According to r²SCAN+D4, a neutral Al_Sb center in tetragonal Al3As2Sb [I-4m2] (30-atom simulation cell, with respect to the elemental phases) (remark: doubtful: it includes the strain energy of another functional's geometry) has an energy of formation of 2.74 eV.

According to DFT (PBE), Hf2TiVO8 [Cm] (remark: doubtful) has an effective mass of electrons of 2.80 m_0.

At the DFT (r2SCAN) level, vanadium incorporated on the Ti sublattice in C54-titanium disilicide (25% V doping) shows a density of states within about 0.4 eV of the Fermi energy of 0.293 states/eV per atom.

According to MACE-MPA-0 (machine-learned potential), a sheet of 2H-MoTe2 [P63/mmc] (1 layer) (remark: doubtful: it includes the strain energy of another functional's geometry) has a formation enthalpy of -0.31 eV atom⁻¹.